Formula; Symmetry; System; Method; Average outward relaxation of the first-neighbor shell around the defect [Å]; Maximum change in position of a host atom [Å]
tetragonal HfTiZr2O8; I-42m; Vac_Zr (q = 0) center, 24-atom cell; DFT-PBEsol; 0.217; 0.345
monoclinic HfZr4CN4; Cm; Vac_N (q = 0) center (site 4 of 4), 30-atom cell; DFT-PBE; 0.066; 0.077
tetragonal Ba2TiMoO6; P4/mmm; Vac_O (q = 0) center (next to 1 Mo and 1 Ti), 30-atom cell; DFT-PBEsol; 0.060; 0.129
rocksalt TlCl; -; Vac_Tl (q = 0) center, 32-atom cell; DFT-PBEsol; 0.073; 0.079
trigonal TiMoN2; P-3m1; Ti_Mo (q = 0) center, 36-atom cell; DFT-r2SCAN; -0.028; 0.053
monoclinic HgCdS2; Cm; Vac_S (q = 0) center (site 1 of 6), 36-atom cell; DFT-PBE; -0.093; 0.751
monoclinic NbVO5; Cc; Va_Nb (q = 0) center, 28-atom cell; DFT-PBE; 0.100; 0.401
trigonal HfTi2N3; P-3m1; Vac_N (q = 0) center (next to 3 Hf and 3 Ti), 24-atom cell; DFT-PBE; 0.038; 0.067
trigonal WMoS3Se; P3m1; Vac_S (q = 0) center (site 2 of 3), 24-atom cell; PBE+D3(BJ); -0.028; 0.036
La7RuPdTe2; Cm; neutral La vacancy (site 1 of 7), 33-atom cell; DFT (LDA); 0.006; 0.484
triclinic SiO2; P1; Vac_O (q = 0) center (site 4 of 8), 24-atom cell; DFT-PBE; -0.210; 0.392
cubic PdSe2; Pa-3; Se_Pd (q = 0) center, 24-atom cell; DFT-PBEsol; 0.145; 0.146
trigonal W2Se3Te; P3m1; Vac_Se (q = 0) center (site 3 of 3), 24-atom cell; rev-vdW-DF2; -0.119; 0.147
Ga4SbAs3; P-43m; neutral Ga vacancy, 32-atom cell; DFT-PBEsol; -0.342; 0.704
trigonal Zr3S2Se4; P-3m1; Se_S (q = 0) center, 36-atom cell; r²SCAN+D3(BJ); 0.033; 0.039
orthorhombic SiGe; Amm2; Vac_Ge (q = 0) center (next to 2 Ge and 2 Si), under -1.2% of biaxial strain in the (100) plane ({110} on the underlying cubic axes), 32-atom cell; DFT-PBE; -0.261; 0.366
Zr3NbC4; R-3m; neutral Nb-on-Zr antisite (site 2 of 2), 32-atom cell; DFT-PBE; -0.050; 0.051
trigonal SnGe3Si8; P3m1; Ge_Si (q = 0) center (site 3 of 8), 36-atom cell; DFT-PBE; 0.044; 0.045
triclinic Si3GeO8; P1; Vac_O (q = 0) center (site 2 of 8), 24-atom cell; DFT-r2SCAN; -0.190; 0.407
orthorhombic Ir5CoAl6; Cmmm; Al_Ir (q = 0) center (site 3 of 3), 36-atom cell; DFT-PBE; 0.053; 0.063
orthorhombic WGeSi; Cmcm; Vac_W (q = 0) center, 36-atom cell; DFT-PBEsol; -0.055; 0.202
monoclinic MgHgZn3S5; Cm; Hg_Zn (q = 0) center (site 1 of 3), 30-atom cell; DFT-PBEsol; 0.176; 0.186
triclinic Ge3Si7; P1; Vac_Si (q = 0) center (site 1 of 7), 30-atom cell; DFT-PBE; -0.448; 1.097
Hg2SeTe; R3m; neutral Te vacancy, 28-atom cell; DFT-PBEsol; -0.439; 0.858
antifluorite Rh2P; -; Vac_Rh (q = 0) center, 24-atom cell; DFT-PBEsol; 0.021; 0.078
tetragonal MnCoNi6; P4/mmm; Vac_Ni (q = 0) center (next to 4 Mn and 8 Ni), 32-atom cell; DFT-PBE; -0.022; 0.102
trigonal HfZrSe2Te2; P3m1; Vac_Se (q = 0) center (next to 3 Zr), 24-atom cell; r²SCAN+D3(BJ); 0.054; 0.055
triclinic Sb4Se3Te3; P-1; Se_Te (q = 0) center (6-fold site), 30-atom cell; DFT-PBEsol; -0.091; 0.143
tetragonal C3Si; P-4m2; Si_C (q = 0) center (next to 2 C and 2 Si), under +1% of biaxial strain in the (001) plane, 32-atom cell; DFT-PBEsol; 0.221; 0.256
cubic CuS2; Pa-3; Vac_Cu (q = 0) center, 24-atom cell; DFT-PBE; 0.090; 0.108
Li2AgAl; F-43m; neutral Al-on-Li antisite (next to 4 Al and 4 Li), 32-atom cell; DFT-PBEsol; 0.020; 0.027
orthorhombic GaAl4P5; Imm2; Vac_Al (q = 0) center (site 1 of 2), 30-atom cell; DFT-PBEsol; -0.147; 0.184